Calculated properties

* B20 CoSi (P213), Sb substituting for Co, 1 in 16: DFT-r2SCAN lattice constant a 4.455 Å, avg. dopant–NN distance (13 neighbors) 2.657 Å, volumetric strain based on volume per atom 5.016 %
* hafnium cobalt silicide Hf2CoSi2 (C2/m, #12): DFT-r2SCAN lattice constant a 9.768 Å, b-axis lattice constant 3.846 Å, unit-cell edge length c 9.314 Å
* Y3Ag3Ga8 intermetallic (C2/m, #12), Lu substituting for Y (17-fold site), 1 out of 6: DFT-r2SCAN lattice constant a 13.58 Å, b-axis lattice constant 9.489 Å, unit-cell edge length c 4.274 Å, avg. dopant–NN distance (17 neighbors) 3.242 Å, volumetric strain based on volume per atom -0.553 %
* nickel boride Ni2B (I4/mcm, #140), Ge substituting for Ni, 1 out of 16: DFT-r2SCAN lattice constant a 4.972 Å, unit-cell edge length c 4.225 Å, avg. dopant–NN distance (15 neighbors) 2.491 Å, volumetric strain based on volume per atom 2.059 %
* Al8PAs6Sb (Pmm2, #25), Si substituting for P, 1 out of 4: DFT-r2SCAN lattice constant a 8.107 Å, b-axis lattice constant 8.039 Å, unit-cell edge length c 5.747 Å, avg. dopant–NN distance (4 neighbors) 2.454 Å, volumetric strain based on volume per atom 0.389 %
* Al2BP3, (100) slab, slab thickness of about 7 Å, surface indexed in the ordered cell: DFT-PBEsol lattice constant a 5.252 Å, b-axis lattice constant 10.94 Å, average nearest-neighbor distance ⟨d_NN⟩ 2.085 Å, thickness between the outermost atoms 5.830 Å
* B2NP (Pmc21, #26), S substituting for P, 1 out of 16: DFT-r2SCAN lattice constant a 2.897 Å, b-axis lattice constant 5.019 Å, unit-cell edge length c 4.775 Å, avg. dopant–NN distance (4 neighbors) 1.961 Å, volumetric strain based on volume per atom -0.045 %
* MoN (P63/mmc), K substituting for Mo (site 1 of 2), 1 in 16: DFT-r2SCAN lattice constant a 2.870 Å, unit-cell edge length c 11.45 Å, avg. dopant–NN distance (6 neighbors) 2.364 Å, volumetric strain based on volume per atom 2.197 %
* YAuGa6 intermetallic (P4/mmm, #123), Pt substituting for Au, 1 out of 4: DFT-r2SCAN lattice constant a 4.418 Å, unit-cell edge length c 7.748 Å, avg. dopant–NN distance (8 neighbors) 2.562 Å, volumetric strain based on volume per atom -1.039 %
* MgLa2SnO6 (R-3), Zr substituting for La, 1 in 6: DFT-r2SCAN lattice constant a 5.698 Å, unit-cell edge length c 14.00 Å, avg. dopant–NN distance (3 neighbors) 2.009 Å, volumetric strain based on volume per atom 1.883 %
* K2UO4 (Cmmm): DFT-PBEsol lattice constant a 7.867 Å, b-axis lattice constant 10.62 Å, unit-cell edge length c 3.515 Å
* manganese nitride Mn4N3 (I4/mmm, #139), Cu substituting for Mn (5-fold site), 1 out of 20: DFT-r2SCAN lattice constant a 4.167 Å, unit-cell edge length c 8.131 Å, avg. dopant–NN distance (5 neighbors) 2.240 Å, volumetric strain based on volume per atom -0.123 %
* Ge3BiGaTe6 (Cm): r2SCAN+rVV10 lattice constant a 7.184 Å, b-axis lattice constant 4.148 Å, unit-cell edge length c 21.28 Å
* Ti2Ni, (101) film, about 14 Å thick ({310} on the underlying cubic axes): DFT-PBEsol lattice constant a 2.973 Å, b-axis lattice constant 10.03 Å, average nearest-neighbor distance ⟨d_NN⟩ 2.535 Å, thickness between the outermost atoms 13.09 Å
* magnesium cadmium zinc telluride MgCdZn2Te4 (I-4, #82): DFT-r2SCAN lattice constant a 6.338 Å, unit-cell edge length c 12.52 Å
* scandium gallium aluminum nitride ScGaAlN3 (Cmc21, #36), Y substituting for Sc, 1 out of 4: DFT-r2SCAN lattice constant a 3.280 Å, b-axis lattice constant 17.53 Å, unit-cell edge length c 5.051 Å, avg. dopant–NN distance (4 neighbors) 2.220 Å, volumetric strain based on volume per atom 1.896 %
* D011 NiAl3, Hg substituting for Al (3-fold site), 1 out of 24: DFT-r2SCAN lattice constant a 6.640 Å, b-axis lattice constant 7.335 Å, unit-cell edge length c 4.769 Å, avg. dopant–NN distance (3 neighbors) 2.585 Å, volumetric strain based on volume per atom 1.389 %
* Ag2AlF5 (Immm): DFT-HSE06 lattice constant a 3.688 Å, b-axis lattice constant 5.698 Å, unit-cell edge length c 10.40 Å, mass per unit volume 5.130 g/cc, average nearest-neighbor distance ⟨d_NN⟩ 1.969 Å, shortest interatomic distance 1.798 Å
* rocksalt ThC (Fm-3m, #225): DFT-r2SCAN lattice constant a 5.362 Å [lab value: a = 5.34 Å (fcc)]
* majindeite (Mg2Mo3O8), Te substituting for Mg (4-fold site), 1 out of 4: DFT-r2SCAN (remark: doubtful: this method may have relaxed the cell to another structure than the given one) lattice constant a 5.846 Å, unit-cell edge length c 10.14 Å, avg. dopant–NN distance (4 neighbors) 1.983 Å, volumetric strain based on volume per atom 1.327 %
* Cs3RbCd2Pb2 intermetallic (Pm, #6), Tl substituting for Pb (site 2 of 2), 1 out of 8: DFT-HSE06 lattice constant a 7.402 Å, b-axis lattice constant 7.096 Å, unit-cell edge length c 7.632 Å, avg. dopant–NN distance (2 neighbors) 2.906 Å, volumetric strain based on volume per atom 0.341 %
* silver manganese fluoride Ag2MnF5 (C2/c, #15), Mg substituting for Ag, 1 out of 8: DFT-HSE06 lattice constant a 11.31 Å, b-axis lattice constant 5.479 Å, unit-cell edge length c 8.012 Å, avg. dopant–NN distance (8 neighbors) 2.388 Å, volumetric strain based on volume per atom -1.871 %
* Zr2Ag3 intermetallic (I4/mmm, #139), vanadium substituting for Zr, 1 out of 10: DFT-r2SCAN lattice constant a 3.358 Å, unit-cell edge length c 17.19 Å, avg. dopant–NN distance (14 neighbors) 3.155 Å, volumetric strain based on volume per atom -1.355 %
* InGaAsSb (P3m1, #156): DFT-PBEsol lattice constant a 4.303 Å, unit-cell edge length c 7.093 Å
* β-cristobalite SiO2 (I-42d): DFT-HSE06 (remark: doubtful: two programs disagree under PBEsol) lattice constant a 5.035 Å [lab value: a = 5.07, c = 7.17 Å (β-cristobalite)]
* Cu3PSe4 (I-42m, #121): DFT-r2SCAN lattice constant a 5.503 Å, unit-cell edge length c 10.80 Å
* WMo3S6Te2 (P3m1), Fe substituting for Mo (site 3 of 3), 8.33% Fe: r2SCAN+rVV10 lattice constant a 3.263 Å, unit-cell edge length c 25.75 Å, avg. dopant–NN distance (6 neighbors) 2.377 Å, volumetric strain based on volume per atom -0.132 %
* CaScSn6 intermetallic (P4/mmm, #123), Hf substituting for Sc, 1 out of 4: DFT-PBEsol lattice constant a 4.647 Å, unit-cell edge length c 9.111 Å, avg. dopant–NN distance (12 neighbors) 3.214 Å, volumetric strain based on volume per atom -0.153 %
* Sc2Pd2Ge3 (P21/m): DFT-r2SCAN lattice constant a 4.025 Å, b-axis lattice constant 6.922 Å, unit-cell edge length c 9.046 Å
* thortveitite (Sc2Si2O7) (C2/m), K substituting for Sc, 1 in 6: DFT-r2SCAN lattice constant a 6.613 Å, b-axis lattice constant 8.728 Å, unit-cell edge length c 4.708 Å, avg. dopant–NN distance (6 neighbors) 2.634 Å, volumetric strain based on volume per atom 4.460 %
* lithium scandium palladium germanide LiScPdGe (F-43m, #216): DFT-r2SCAN lattice constant a 6.255 Å, mass per unit volume 6.269 g/cc, average nearest-neighbor distance ⟨d_NN⟩ 2.708 Å, shortest interatomic distance 2.708 Å
* Ba6NiCu (P-31c): DFT-r2SCAN lattice constant a 7.848 Å, unit-cell edge length c 15.08 Å